{"formula": "NaIrS2", "sg": "P63/mmc", "xc": "DD-r2SCANH with spin-orbit coupling", "DD-r2SCANH minimum direct gap minus fundamental gap [eV]": 0.07}
{"formula": "PbSrI4", "sg": "P2/c", "xc": "DD-r2SCANH with spin-orbit coupling", "DD-r2SCANH minimum direct gap minus fundamental gap [eV]": 0.00}
{"formula": "InTlO2", "sg": "R-3m", "xc": "DD-r2SCANH with spin-orbit coupling", "DD-r2SCANH minimum direct gap minus fundamental gap [eV]": 0.68}
{"formula": "TaCuRb2S4", "sg": "Fddd", "xc": "DD-r2SCANH with spin-orbit coupling", "DD-r2SCANH minimum direct gap minus fundamental gap [eV]": 0.18}
{"formula": "CaK2H4", "sg": "I4/mmm", "xc": "DD-r2SCANH", "DD-r2SCANH minimum direct gap minus fundamental gap [eV]": 0.07}
{"formula": "rubidium tetraperoxotantalate", "sg": "I-42m", "xc": "DD-r2SCANH with spin-orbit coupling", "DD-r2SCANH minimum direct gap minus fundamental gap [eV]": 0.16}
{"formula": "Cs3AuTe2", "sg": "R-3c", "xc": "DD-r2SCANH with spin-orbit coupling", "DD-r2SCANH minimum direct gap minus fundamental gap [eV]": 0.00}
{"formula": "wurtzite-derived Zn2PN3", "xc": "DD-r2SCANH with spin-orbit coupling", "DD-r2SCANH minimum direct gap minus fundamental gap [eV]": 0.80}